ScHf2Ir4Zn [R-3m] by r²SCAN → Sc 3d PDOS at EF (states/eV/Sc atom) 0.15, Hf 5d PDOS at EF (states/eV/Hf atom) 0.24, Ir 5d PDOS at EF (states/eV/Ir atom) 0.54, Zn 3d PDOS at EF (states/eV/Zn atom) 0.003